Calculated properties

crystal	space group	case	theory	remark	result
(110) surface of rutile (P42/mnm) GeO2	-	in H2O at Δμ = -1.0 eV (reference: free H2O molecule at 0 K), lowest-γ termination found	r2SCAN+rVV10	not checked against measurements	water coverage 5.6 H2O per nm²
the aqueous cleavage of the Si-O bond of Si(OSiH3)3-OSiH3 (a cluster model of SiO2) by F⁻ with NH4⁺	-	3 further explicit waters, etchant at 1 mol/L, its parts already together, associative path	ωB97M-V/SMD//B3LYP-D4	this method missed its lab check	gas-phase electronic part of the Gibbs energy barrier at 25 °C -22.2 kJ/mol; continuum solvation part of the Gibbs energy barrier at 25 °C 21.3 kJ/mol; zero-point part of the Gibbs energy barrier at 25 °C 11.1 kJ/mol; thermal enthalpy part of the Gibbs energy barrier at 25 °C -4.2 kJ/mol; entropic (-TΔS) part of the Gibbs energy barrier at 25 °C 72.3 kJ/mol
thermal ALD of ZrSi2 on Si-terminated ZrSi2(021) (axes c < a < b) from Zr(CH3)2Cp2, then SiH4, then H2	-	doses: 10 Pa for 2 s then 100 Pa for 10 s then 100 Pa for 10 s, with 5 s purges	a mean-field microkinetic model on optB88-vdW//rev-vdW-DF2 (worse than guessing on published processes)	this model missed its lab check; the model has no sink for the precursor's carbon, so any that stays limits growth; no growth of ZrSi2, with solid SiC favoured; that may be false, as this functional puts deposition too far uphill	net Si growth per cycle (100 °C) 0.00 atoms/nm²; net Zr growth per cycle (100 °C) 0.00 atoms/nm²; net Si growth per cycle (200 °C) 0.00 atoms/nm²; net Zr growth per cycle (200 °C) 0.00 atoms/nm²; net Si growth per cycle (300 °C) 0.00 atoms/nm²; net Zr growth per cycle (300 °C) 0.00 atoms/nm²
adsorbate-free TiN(100)	-	reaction H2O → OH* + H* (dissociative adsorption), cell cross-section 1.16 nm² parallel to the surface	r2SCAN+rVV10	its electronic state is in doubt	zero-point correction to the activation barrier (from the adsorbed state) -0.13 eV; zero-point correction to the transition-state energy (relative to the separated reactants) -0.04 eV; zero-point correction to the adsorption energy before reaction 0.09 eV; zero-point correction to the reaction energy (from the separated reactants to the product) 0.04 eV
OH-covered a-InGaZnO4 with 6.9 OH sites per nm²	-	reaction O-H* + In(NMe2)3 → O-In(NMe2)2* + HNMe2 (first ligand exchange), calculated in a cell of 1.16 square nanometers	rev-vdW-DF2//r2SCAN+rVV10	not checked against measurements; one patch of a glass that a learned potential made	adsorption energy before reaction (negative if bound) -2.92 eV; reaction energy (from the separated reactants to the separated products) -1.63 eV; reaction energy (from the separated reactants to the separated products, at the best site found) -2.31 eV; reaction energy (from the separated reactants to the adsorbed products, before desorption) -2.32 eV; desorption energy of the gaseous product 0.69 eV
bare Ta(110) surface	-	reaction AlHMe2 → AlMe2* + H* (dissociative adsorption), cell cross-section 1.23 nm² parallel to the surface	r2SCAN+rVV10	this method missed its lab check on barriers; no saddle was found	activation barrier (from the start of the path) 0.00 eV
monoclinic HfO2(001) hydroxylated to 7.6 bridged OH groups/nm²	-	surface Hf atom (bonded to 6 O, and to N of the adsorbate; 1.1 Å below the adsorbate-free surface's top heavy atom) beside intact adsorbed NH3, 0.95 nm⁻² coverage	r2SCAN ΔSCF on r2SCAN+rVV10 geometries	its lab check passed, but had no case like this; its calibration, in a metal, may not carry over; less sure for a transition metal in a compound	core-level Hf 4f7/2 binding energy (from the vacuum level of the adsorbate-free surface, calibrated to one measured line) 21.38 eV
NiSi2	Fm-3m	Au migration by the vacancy mechanism, on Si's site, paired with a vacancy of Si, rich limits set by the pure elements or spontaneous vacancies, ignoring other compounds	PBEsol on r2SCAN geometries	the same calculation in r2SCAN missed its lab check; diffusion in real samples may be far faster	activation energy of diffusion with equilibrium vacancies (Ni-rich) 1.61 eV; activation energy of diffusion with equilibrium vacancies (Si-rich) 2.29 eV
sapphire (Al2O3)	-	complex formed by an Al vacancy defect and a substitutional Si impurity at the Al site, charge -1, spin 1/2, about C1 symmetry, nucleus: Si with 6 O at 1.75 to 1.88 Å, part of the defect, 7.92 Å from the atom with the most spin	HSE	the isotropic part lacks core polarization	principal ²⁹Si hyperfine value (smallest in size) 0.00 MHz; principal ²⁹Si hyperfine value (middle in size) 0.28 MHz; principal ²⁹Si hyperfine value (largest in size) 0.30 MHz
the gas-phase ligand exchange WH3Cl2 + SiH4 → WH4Cl + SiH3Cl	-	-	transition-state theory with Eckart tunneling on ωB97M-V//ωB97X-D3(BJ)	not checked against measurements; strong spin-orbit coupling is left out	log10 of the reaction probability per collision (100 °C, high-pressure limit) -13.8; log10 of the reaction probability per collision (200 °C, high-pressure limit) -11.7; log10 of the reaction probability per collision (300 °C, high-pressure limit) -10.4; log10 of the reaction probability per collision (400 °C, high-pressure limit) -9.4
a-In–Ga–Zn–O with cation ratio In:Ga:Zn = 4:1:1	-	O atom (bonded to 3 In; to 4 In without the defect; 3.21 Å from the defect) at interstitial H (charge -1; as a hydroxyl; nearest metals In at 2.6 Å, In at 2.7 Å, In at 2.7 Å, In at 2.7 Å and In at 2.7 Å)	r²SCAN	not checked against measurements; a learned potential made the glass; the structure isn't a minimum in HSE06; it may ionize in a larger cell; metals trap two of the electrons, and in HSE06 such forms are almost never as stable as charge +1; without the cell's charged background, about 0.2 eV higher per unit of positive charge; with the core hole its sign may differ	initial-state O 1s binding-energy shift (relative to its element's mean in the defect-free film) -0.27 eV; initial-state O 1s binding-energy shift (relative to the same atom without the defect) -0.40 eV
bare Co(0001)	-	surface Co atom (bonded to 9 Co, and to 2 C of the adsorbate; 0.1 Å above the adsorbate-free surface's top heavy atom; one of 2 alike) beside intact adsorbed PhSH, coverage 1.19 per nm²	r2SCAN ΔSCF on r2SCAN+rVV10 geometries	its lab check passed, but had no case like this; at best metastable, as a reacted form is lower; about the mean of a spin-split line	core-level Co 2p3/2 binding-energy shift (relative to the substrate's own line) -0.04 eV; initial-state part of the Co 2p3/2 shift (relative to the substrate's own line) -0.08 eV; final-state (screening) part of the Co 2p3/2 shift (relative to the substrate's own line) 0.04 eV
fragmentation Ta(CH3O)4(NH3)(a) → Ta(CH3O)4(a) + NH3(a) on (10-11)-oriented ε-TaN with nitrogen termination	-	-	optB88-vdW//rev-vdW-DF2	this method puts whole depositions too far uphill	reaction energy (each species adsorbed separately) -1.00 eV
O-vacancy defect close to the Al2O3-on-In0.5Ga0.5As(001) interface (In0.5Ga0.5As termination: As)	-	d = 1.8 Å from interface 1 (upper As-terminated In0.5Ga0.5As(001)/a-Al2O3 interface) into amorphous Al2O3, coordinated by 4 Al	HSE	one site in one model; the carrier is trapped on other atoms nearby; this method missed its lab check	effective correlation energy U (charge 0) 1.54 eV
SiO2 on Si(110)	-	Si atom (bonded to 3 Si at 2.34 to 2.38 Å and 1 Sb at 2.62 Å; bonded to the added Sb; 1.0 Å into the Si from the interface) at a Si dangling bond (backed by two O and one Si) with Sb in place of the Si (charge 0; 1.7 Å into the amorphous SiO2 from the interface) in a stack	r2SCAN ΔSCF on HSE06 geometries	atoms' shifts narrowly missed their lab check; one small model of the interface; the frozen core made Si's shifts 12% too large in test molecules	core-level Si 2p binding-energy shift (relative to the same atom without the defect) -0.02 eV
a-In–Ga–Zn–O with cation ratio In:Ga:Zn = 10:1:1	-	In atom (bonded to 4 O; to 5 O without the defect; 2.50 Å from the defect) at an O vacancy (charge 0; the missing O was bonded to 4 In; nearest metals In at 1.4 Å, In at 2.1 Å, In at 2.2 Å, In at 2.5 Å and In at 3.8 Å)	HSE06 on r2SCAN geometries	such values missed their lab check, which had only other elements; a learned potential made the glass; it may ionize in a larger cell	quadrupole coupling C_Q of ¹¹⁵In 131 MHz
one He atom on free-standing monolayer 1H-MoS2 with O in place of one S of the upper face	-	at the penetration transition state	RPBE-D3(0) on r2SCAN+rVV10 geometries	-	size of the largest atomic moment that opposes the main one (in its PAW sphere) 0.35 μB; size of the largest atomic moment (in its PAW sphere) 0.38 μB
amorphous gallium zinc oxide with an atomic Ga:Zn ratio of 5:1	-	O atom (bonded to 3 Ga at 1.85 to 1.87 Å), melt-quench model no. 8, without defects	LAK on r2SCAN geometries	such values missed their lab check; a learned potential made the glass	quadrupole coupling C_Q of ¹⁷O 5.54 MHz
cubic Mo3Al	Pm-3n	V_Al–C complex, C coordinated by 6 Mo, vacancy formation energy included, C from CH4 releasing H2, removed Al referenced to elemental Al	r²SCAN	not checked against measurements	solution energy (without zero-point energy) 5.78 eV; solution energy (with zero-point energy) 5.16 eV
gaseous AlCl(NH2)2	-	name: diamidochloroaluminium	G0W0@ωB97X-D3(BJ)//ωB97X-D3(BJ)	not checked against measurements	binding energy of occupied level 8 (counted from the highest, with levels of like energy grouped) 16.7 eV; binding energy of occupied level 9 (counted from the highest, with levels of like energy grouped) 24.7 eV; binding energy of occupied level 10 (counted from the highest, with levels of like energy grouped) 26.4 eV
AlN	-	complex formed by a N vacancy defect and a substitutional Y impurity at the Al site, charge +2, spin 1/2, about Cs symmetry, nucleus: Al with 4 N at 1.82 to 2.22 Å, 3.82 Å from the atom with the most spin	PBEsol on HSE06 geometries	-	quadrupole coupling eQVzz/h of ²⁷Al 22.2 MHz; net spin on the atom (in its Voronoi cell) 0.052 electrons
interstitial H in amorphous In-Hf oxide (In:Hf = 5:1)	-	Fermi level at the conduction band minimum, against ½H2	HSE	a learned potential made the glass; the activation energy is too high, to judge by measurements on In-Ga-Zn oxides	standard deviation over samples of the lowest formation energy plus long-range migration barrier (charge +1) 0.06 eV
bimolecular oxidative-addition reaction between Mo(CH2CHCHCH2)2(g) and SiH2Cl2(g) producing Mo(CH2CHCHCH2)2(SiH2Cl)Cl(g)	-	-	PBE0-D3(BJ)//ωB97X-D3(BJ)	the same calculation in ωB97M-V missed its lab check on activation energies; a lower saddle may exist	activation enthalpy at 298 K (from separated reactants, triplet path) -13.4 kJ/mol
amorphous indium gallium oxide with an atomic In:Ga ratio of 1:2	-	O atom (bonded to 1 In and 2 Ga; 3.91 Å from the defect) at an O vacancy (charge +2; the missing O was bonded to 2 In and 1 Ga; nearest metals Ga at 2.0 Å, In at 2.1 Å, In at 2.5 Å, In at 3.0 Å and In at 3.2 Å)	r²SCAN	not checked against measurements; a learned potential made the glass; without the cell's charged background, about 0.2 eV higher per unit of positive charge; with the core hole its sign may differ	initial-state O 1s binding-energy shift (relative to its element's mean in the defect-free film) -0.07 eV; initial-state O 1s binding-energy shift (relative to the same atom without the defect) -0.02 eV
interstitial H near the Al2O3/As-terminated GaAs(001) interface	-	3.5 Å into the amorphous Al2O3 from interface 2, the lower As-terminated (001) face of GaAs against Al2O3, bonded to 1 O at charge +1, bonded to 1 Al at charge -1	r²SCAN	one site in one model; one charge is only metastable; its depth differs with its charge; the same calculation in HSE06 missed its lab check	transition level above valence band of GaAs (+1/-1) -0.07 eV
Si(100)-(2×1), with one H on each dimer atom	-	band of the C-O stretch of O bonded to C and Ir (mixed with the antisymmetric deformation of CH3 bonded to C; C-C stretch of CH bonded to two C; the lower in wavenumber of 2 such; one mode per cell) at the reacting site after the step Si-H* + Ir(acac)3 → Si-Ir(acac)2* + Hacac, 1.2 nm² cell	rev-vdW-DF2	the product may have lower forms	mean length of the stretching bonds 1.291 Å
thermal ALD of tungsten films on W(110) from WOCl4, with Si2H6 as the second reactant	-	doses: 10 Pa for 2 s then 100 Pa for 10 s, with 5 s purges	a mean-field microkinetic model on RPBE//rev-vdW-DF2 (worse than guessing on published processes)	this model missed its lab check; some by-products' volatility is assumed; self-limited growth	net W growth per cycle (400 °C) 0.16 atoms/nm²
surface reaction NH3* + F* → NH2* + HF* on an Al/Cu-terminated θ-CuAl2(101) slab	-	-	r2SCAN+rVV10//rev-vdW-DF2	not checked against measurements	reaction energy (each species adsorbed separately) 1.32 eV
SiH2CH3 adsorbed on the Ni/Si-terminated (111) surface of NiSi at an acetylacetonate precoverage of 1.9 nm⁻²	-	1.54 nm² cell, acac: acetylacetonate	RPBE//rev-vdW-DF2	the same calculation in rev-vdW-DF2 missed its lab check on clean surfaces; the clean surface's cell may differ in width	change in adsorption energy from the clean surface (positive if weaker) 0.42 eV
diamond (C)	-	Mo on a lattice site, charge +1, spin 1/2, about C2v symmetry, nucleus: Mo with 12 C at 1.85 to 2.57 Å, part of the defect and with the most spin	r2SCAN on HSE06 geometries	not checked against measurements	quadrupole coupling eQVzz/h of ⁹⁵Mo -4.95 MHz
gaseous Pt(NH2)(acac)	-	name: (acetylacetonato)(amido)platinum	G0W0@ωB97X-D3(BJ)//ωB97X-D3(BJ)	not checked against measurements	binding energy of occupied level 7 (counted from the highest, with levels of like energy grouped) 11.4 eV; binding energy of occupied level 8 (counted from the highest, with levels of like energy grouped) 12.8 eV; binding energy of occupied level 9 (counted from the highest, with levels of like energy grouped) 13.4 eV; binding energy of occupied level 10 (counted from the highest, with levels of like energy grouped) 13.9 eV; binding energy of occupied level 11 (counted from the highest, with levels of like energy grouped) 14.3 eV; binding energy of occupied level 12 (counted from the highest, with levels of like energy grouped) 14.5 eV
Si0.5Ge0.5(100)-(2×1) with one H on each dimer atom, then O added at 1.6 per nm²	-	recoil ejection of SiH from the surface, outward-normal kick to the whole SiH group, 2 Si-Ge and 1 Si-O bonds to the surface, Si 1.36 Å below the highest atom, 1.22 nm² cell, 0 K	r2SCAN+rVV10 on r2SCAN geometries	not checked against measurements	frozen-atom removal energy (to take neutral SiH far away with every atom frozen) 8.29 eV